Calculated properties

Within r2SCAN ΔSCF on r2SCAN+rVV10 geometries, a Ta atom (bonded to 5 N, and to O of the surface) of intact adsorbed Ta(NMe2)5 on hydroxylated monoclinic ZrO2(-111), with 4.5 bridging OH per nm² (coverage 0.75 per nm²) (remark: not checked against measurements; at best metastable, as a reacted form is lower; a bond of the surface opens; less sure for a transition metal in a compound) is found to have a Ta 4f7/2 core-level shift vs. Ta bonded to 5 N in gas-phase pentakis(dimethylamido)tantalum of -0.81 eV, an initial-state part of the Ta 4f7/2 shift (relative to Ta bonded to 5 N in gaseous Ta(NMe2)5) of 0.13 eV and a final-state (screening) part of the Ta 4f7/2 shift (relative to Ta bonded to 5 N in gaseous Ta(NMe2)5) of -0.94 eV.